Simulation summary

ordered ZnSn0.5Ge0.5O3 (R3), +1.5% axial strain in the [0001] direction / DFT-PBEsol / volume 11 A^3/atom
HfMo3N6Nb2 (P3m1) / DFT-PBEsol / volume 10 A^3/atom
ordered HfS0.5Se1.5, atomically thin sheet / MS2 / E_vac − E_CBM 5.1 eV
TiCo6Ge6 (P6/mmm), -1% biaxial strain in the (11-20) plane / DFT-PBEsol / lattice strain Δd/d0 of the (11-20) planes 0.713 %